DFT results

DFT (r2SCAN) predicts that BaS4O13 (space group C2/c) has a formation energy per atom of -1.6 eV atom⁻¹. DFT (r2SCAN) predicts that CuNaK2F6 (space group Fm-3m, cubic) has a formation energy per atom of -2.6 eV atom⁻¹. DFT (r2SCAN) predicts that HfO5S (space group Pnma, orthorhombic) has a formation energy per atom of -2.4 eV atom⁻¹. r2SCAN+U gives Ni2GaO5B ludwigite a formation energy per atom of -1.9 eV atom⁻¹. DFT (r2SCAN) gives GaInZnS4 (space group I-4, tetragonal) a formation energy per atom of -0.9 eV atom⁻¹. DFT (r2SCAN) gives Al4As2O9 (space group Pbam, orthorhombic) a formation energy per atom of -2.6 eV atom⁻¹. DFT (r2SCAN) predicts that Ru3Sr2O10 (space group P-1, triclinic) has a formation energy per atom of -1.6 eV atom⁻¹. r2SCAN+U gives RhFe3Zn2O8 (space group R-3m, rhombohedral) a formation energy per atom of -1.6 eV atom⁻¹. r2SCAN+U gives MnLi2SiO4 (space group Pmn21, orthorhombic) a formation energy per atom of -2.6 eV atom⁻¹. DFT (r2SCAN) gives Pt4Cu3CaO12 (space group Im-3, cubic) a formation energy per atom of -0.9 eV atom⁻¹. DFT (r2SCAN) predicts that RbAlF4 (space group P4/mmm) has a formation energy per atom of -3.6 eV atom⁻¹. r2SCAN+rVV10 predicts that ZrBr (space group R-3m, rhombohedral) has a formation energy per atom of -1.2 eV atom⁻¹. r2SCAN+rVV10 predicts that CuLaCaSe3 (space group Cmcm, orthorhombic) has a formation energy per atom of -1.8 eV atom⁻¹. DFT (r2SCAN) gives Tm2BaO4 (space group Pnma, orthorhombic) a formation energy per atom of -3.7 eV atom⁻¹. DFT (r2SCAN) gives chalcopyrite BeSiN2 (space group I-42d) a formation energy per atom of -1.4 eV atom⁻¹. r2SCAN+rVV10 predicts that ZnS2O6F2 (space group P-3, trigonal) has a formation energy per atom of -1.7 eV atom⁻¹. DFT (r2SCAN) predicts that GaBiO3 (space group P4mm, tetragonal) has a formation energy per atom of -1.7 eV atom⁻¹. DFT (r2SCAN) predicts that TiHf3Ba4O12 (space group Amm2, orthorhombic) has a formation energy per atom of -3.6 eV atom⁻¹. DFT (r2SCAN) predicts that Bi2CaO6 (space group P42/mnm, tetragonal) has a formation energy per atom of -1.5 eV atom⁻¹. DFT (r2SCAN) predicts that AlSO5H (space group C2/c, monoclinic) has a formation energy per atom of -2.0 eV atom⁻¹. DFT (r2SCAN) predicts that Cr4AlSe8 (space group F-43m, cubic) has a formation energy per atom of -0.8 eV atom⁻¹. DFT (r2SCAN) gives TaSc3O7 (space group C2221, orthorhombic) a formation energy per atom of -3.6 eV atom⁻¹. r2SCAN+rVV10 predicts that Ca5Te4S (space group Immm) has a formation energy per atom of -2.0 eV atom⁻¹. r2SCAN+rVV10 predicts that ErSeI (space group Pmmn, orthorhombic) has a formation energy per atom of -1.9 eV atom⁻¹. DFT (r2SCAN) gives Cu2InGaO4 (space group P-3m1) a formation energy per atom of -1.4 eV atom⁻¹. DFT (r2SCAN) gives MoTiC2 (space group R3m, rhombohedral) a formation energy per atom of -0.6 eV atom⁻¹. r2SCAN+U predicts that CaFe3O(PO4)3 (space group P21/m) has a formation energy per atom of -2.4 eV atom⁻¹. r2SCAN+rVV10 predicts that As2SeS2 (space group P21/c, monoclinic) has a formation energy per atom of -0.1 eV atom⁻¹. r2SCAN+rVV10 predicts that Ag2HgSnTeS3 (space group Cm) has a formation energy per atom of -0.2 eV atom⁻¹. r2SCAN+rVV10 gives HgGeTe (space group P3m1, trigonal) a formation energy per atom of 0.0 eV atom⁻¹. r2SCAN+rVV10 gives Mg2BaSe3 (space group Immm, orthorhombic) a formation energy per atom of -1.8 eV atom⁻¹. DFT (r2SCAN) predicts that ZrSr6O8 (space group Fm-3m, cubic) has a formation energy per atom of -3.2 eV atom⁻¹.